{"formula": "β-Si3N4", "sg": "P63/m", "case": "V_N-H_i associate, charge -1, spin 1/2, on the N site with 3 Si at a mean 1.74 Å, about C1 symmetry, nucleus: Si with 1 H at 1.58 Å and 3 N at 1.74 to 1.77 Å, with the most spin", "xc": "r2SCAN on HSE06 geometries", "remark": "this charge is never the stable one", "Voronoi spin population of the atom [electrons]": 0.297}
{"formula": "alpha-quartz SiO2", "sg": "P3221", "case": "F on O's site next to a vacancy of O, charge 0, spin 1/2, about C1 symmetry, nucleus: Si with 2 O at 1.65 Å and 1 Si at 2.40 Å, part of the defect and with the most spin", "xc": "PBEsol on HSE06 geometries", "Voronoi spin population of the atom [electrons]": 0.572}
{"formula": "monoclinic HfO2", "case": "C_O-Si_Hf associate, charge +1, spin 1/2, on the O site with 4 Hf at a mean 2.20 Å, about C1 symmetry, nucleus: Hf with 7 O at 2.01 to 2.37 Å, 3.37 Å from the atom with the most spin", "xc": "DD-PBE0 on HSE06 geometries", "remark": "this charge is never the stable one", "Voronoi spin population of the atom [electrons]": 0.006}
{"formula": "4H-SiC", "case": "B_C-O_i associate, 4H polytype, charge 0, spin 1/2, on the hexagonal site of C, about Cs symmetry, nucleus: Si with 4 C at 1.88 to 1.89 Å, 4.66 Å from the atom with the most spin", "xc": "DD-PBE0 on HSE06 geometries", "remark": "this charge is never the stable one", "Voronoi spin population of the atom [electrons]": 0.029}
{"formula": "diamond cubic Si", "sg": "Fd-3m", "case": "Au_Si-F_i associate, charge +1, spin 1/2, about Cs symmetry, nucleus: F with 1 Si at 1.62 Å, part of the defect, 3.19 Å from the atom with the most spin", "xc": "DD-PBE0 on HSE06 geometries", "Voronoi spin population of the atom [electrons]": 0.013}
{"formula": "ZnGaInO4", "sg": "P2/m", "case": "Mn_Ga defect, Ga and Zn ordered in rows, charge +1, spin 3/2, about Cs symmetry, nucleus: Mn with 5 O at 1.78 to 2.02 Å, part of the defect and with the most spin", "xc": "r2SCAN on HSE06 geometries", "Voronoi spin population of the atom [electrons]": 2.780}
{"formula": "A-La2O3", "case": "F_O defect, charge 0, spin 1/2, on the O site with 6 La at a mean 2.73 Å, about C3v symmetry, nucleus: La with 6 O at 2.33 to 2.79 Å and 1 F at 2.79 Å, 3.73 Å from the atom with the most spin, mean of 3 alike", "xc": "PBEsol on HSE06 geometries", "remark": "this charge is never the stable one; the defect's images may have set the spin's place", "Voronoi spin population of the atom [electrons]": 0.053}
{"formula": "ZrHfO4", "sg": "Pc", "case": "V_Hf defect, polar orthorhombic phase, Hf and Zr in alternate (001) planes, charge -3, spin 1/2, about C1 symmetry, nucleus: Hf with 7 O at 2.02 to 2.24 Å, 2.11 Å from the atom with the most spin", "xc": "PBEsol on HSE06 geometries", "remark": "this charge is never the stable one", "Voronoi spin population of the atom [electrons]": -0.009}
{"formula": "bixbyite In2O3", "sg": "Ia-3", "case": "N on O's site next to Si on In's site, charge +1, spin 1/2, on the In site with 6 O at a mean 2.19 Å, about C1 symmetry, nucleus: In with 1 N at 2.12 Å and 4 O at 2.17 to 2.22 Å, 2.12 Å from the atom with the most spin", "xc": "DD-PBE0 on HSE06 geometries", "remark": "this charge is never the stable one", "Voronoi spin population of the atom [electrons]": -0.005}
{"formula": "sinoite (Si2N2O)", "case": "Ti_Si defect, charge -1, spin 1/2, about C1 symmetry, nucleus: Si with 1 O at 1.63 Å and 3 N at 1.67 to 1.74 Å, 3.02 Å from the atom with the most spin", "xc": "DD-PBE0 on HSE06 geometries", "Voronoi spin population of the atom [electrons]": 0.003}
{"formula": "wurtzite AlN", "case": "V_Al defect, charge -2, spin 1/2, about Cs symmetry, nucleus: Al with 4 N at 1.88 to 1.90 Å, 4.62 Å from the atom with the most spin, mean of 2 alike", "xc": "DD-PBE0 on HSE06 geometries", "Voronoi spin population of the atom [electrons]": 0.003}
{"formula": "zinc-blende GaAs", "case": "F_As defect, charge +1, spin 1/2, about Cs symmetry, nucleus: Ga with 3 As at 2.40 to 2.42 Å, 4.21 Å from the atom with the most spin", "xc": "DD-PBE0 on HSE06 geometries", "remark": "this charge is never the stable one", "Voronoi spin population of the atom [electrons]": 0.085}
{"formula": "zinc-blende SiGe", "case": "Cu_Si defect, an ordered alloy, charge -2, spin 1/2, about Cs symmetry, nucleus: Cu with 4 Ge at 2.32 to 2.36 Å, part of the defect, 2.36 Å from the atom with the most spin", "xc": "DD-PBE0 on HSE06 geometries", "Voronoi spin population of the atom [electrons]": 0.189}